HSE06 predicts that intermetallic Cu4Al3 (#146) has an enthalpy of formation of -0.14 eV atom⁻¹.

MGGAC gives copper germanium telluride (#9) a density of states within about 0.4 eV of the Fermi energy of 0.116 states/eV per atom.

PBEsol predicts that the point defect As_Se in a sheet of Ga4TeSeS2 (1 in 4) has a total spin moment ms of the cell of 0.997 μ_B and a largest local magnetic moment (spin contribution) of 0.139 μ_B.

r²SCAN+D3(BJ) gives the point defect Si_N (site 1 of 3) in AlGa3N3P (#6) (1 in 12) a substitution energy of 4.25 eV.

GW (G₀W₀@r²SCAN) predicts that the point defect In_Al (next to 2 As and 2 P) in AlGa2P2As (#25) (1 in 4) has a calculated largest eigenvalue gap in the neighborhood of the Fermi level of 1.921 eV and a calculated HOMO-LUMO energy gap ΔEHL of 1.921 eV.

PBEsol predicts that Ga2In2CdZnSe4Te4 (#5) has a hole effective mass mh* harmonically averaged over directions of 0.192 m₀ and a mixing enthalpy with respect to C2 CdInGaSe2Te2 and C2 ZnInGaSe2Te2 of 2.629 meV per atom.

LDA predicts that the (100) surface of In4SbSe3 (I4/mmm) (11.8 Å film) has a calculated energy gap of 0.00 eV.

r2SCAN predicts that the (010) facet of lanthanum yttrium antimonide La5YSb6 (#12) (6.8 Å film) has a surface energy γ of 1.07 J m⁻².

r2SCAN predicts that intermetallic Mg2Au3Ag3 (#71) has an enthalpy of formation of -0.27 eV atom⁻¹.

N12 predicts that intermetallic Cu4Al (#87) (remark: doubtful: it includes the strain energy of another functional's geometry) has an enthalpy of formation of -0.14 eV atom⁻¹.

HSE06 gives the point defect Au_Zn in intermetallic Ca2Ag5Zn2 (#123) (1 in 8) a substitution energy of -0.50 eV.

PBEsol predicts that the zirconium selenide ZrSe (#194) has an elastic tensor component C33 of 261.9 GPa, an elastic tensor component C44 of 146.7 GPa, an isotropic Poisson ratio (VRH) of 0.247, an aggregate compressional wave velocity VP of 5.682 km s⁻¹, a polycrystalline shear wave velocity of 3.296 km s⁻¹ and an elastic Debye temperature θD of 406.2 K.

MS1 predicts that the (100) facet of magnesium zinc oxide Mg2ZnO3 (#129) (9.0 Å film) (remark: doubtful: it includes the strain energy of another functional's geometry) has a surface energy γ of 2.03 J m⁻².

r2SCAN predicts that the point defect Si_As in Ag2Ba2AsSb (#187) (1 in 4) has a substitution energy of 1.80 eV.

HSE06 gives the point defect Ir_Te in alpha-tellurium(IV) oxide (6.25% Ir) a calculated HOMO-LUMO energy gap ΔEHL of 1.467 eV, a total spin moment ms of the cell of 1 μ_B and a largest local magnetic moment (spin contribution) of 0.570 μ_B.

EAM (force field) gives intermetallic Ti4FeNi (#123) a minimum optical phonon frequency ω_min at the Γ point (imaginary modes negative) of 124.3 cm^-1.

PBEsol predicts that ZnPb3SSe3 (#38) (remark: doubtful: the gap is so narrow that the bands may be inverted) has an electron effective mass m* of 0.16 m₀.

PBEsol gives the calcium platinum oxide Ca2PtO4 (#55) a bulk elastic modulus of 128 GPa.

BEEF-vdW predicts that indium trichloride (#12) has an enthalpy of formation of -1.24 eV atom⁻¹. When InCl3 (C2/m) is measured, the formation enthalpy is -128.4 kcal/mol (298 K).

PBEsol+SOC gives the point defect v_La^× in lanthanum(III) phosphate (#14) (24-atom cell) a total spin moment ms of the cell of 2.994 μ_B, a largest local magnetic moment (spin contribution) of 0.389 μ_B and a maximum absolute site-resolved orbital moment m_orb of 0.004 μ_B.

r2SCAN gives Zr substituting for Nb (site 2 of 5) in TiNb5Al2C4 (P3m1) (1 in 20) a substitution energy of -0.22 eV.

vdW-DF2 gives the (10-10) surface of Na3Bi (P-3c1) (13.5 Å film) (remark: doubtful) a WF of 3.87 eV.

OFR2 gives the (110) facet of intermetallic CaZn2Al2 (#129) (8.3 Å film) a calculated energy gap of 0.00 eV.

TM predicts that a (10-10) film of Mg5Cu (about 9 Å thick ({11-20} on the underlying hexagonal axes), with In for the outermost Mg) has a calculated energy gap of 0.00 eV.

PBEsol gives the (100) surface of Co3NiCu3 (I4mm) (6.2 Å film) a density of states within about 0.2 eV of the Fermi energy of 0.981 states/eV per atom, a degree of spin polarisation around EF of -61.38 % and a largest local magnetic moment (spin contribution) of 1.859 μ_B.

MS0 gives the barium vanadium nitride BaVN3 (#63) (remark: doubtful: it includes the strain energy of another functional's geometry) an enthalpy of formation of -0.86 eV atom⁻¹.

r²SCAN+D3(BJ)-ATM predicts that intermetallic SrCaAgBi (#216) has a calculated HOMO-LUMO energy gap ΔEHL of 0.094 eV.

N12 predicts that Au substituting for Pb (site 4 of 7) in Pb7S3SeTe3 (Cm) (1 in 21) (remark: doubtful: it includes the strain energy of another functional's geometry) has a substitution energy of 2.02 eV.

r2SCAN gives the (100) facet of strontium cadmium antimonide Sr2CdSb2 (#36) (7.1 Å film) an IP of 3.97 eV.

r²SCAN+D3(BJ) gives Mg2SeI2 (P-3m1) a unit-cell parameter a of 4.010 Å, a c lattice constant of 10.11 Å, a crystal density of 4.500 g cm⁻³, an avg. NN distance rNN of 2.820 Å and an average distance from I to its 3 nearest neighbors of 2.879 Å.

r2SCAN gives S substituting for O (next to 2 Ni) in Y2Ni2O7 (Fd-3m) (1 in 28) a total spin moment ms of the cell of 4 μ_B and a largest local magnetic moment (spin contribution) of 0.947 μ_B.

PBEsol+DMFT gives a neutral O vacancy (site 2 of 2) in Rh2MoO6 (P42/mnm) (36-atom cell) a largest long-lived d-shell local moment in the paramagnetic state of 0.081 μ_B and a largest instantaneous d-shell moment m_inst of 1.560 μ_B.